We ran r2SCAN on a N-on-O substitution in rutile GeO2 (remark: the host may rearrange around N_O(+4)) and found that its ε(0/4+) − Ev is -0.62 eV.
When a statistically disordered mixed crystal of InxMn1−xN (x = 0.75) (space group P63mc, No. 186) is calculated with r2SCAN, the ΔEf is -0.1 eV atom⁻¹.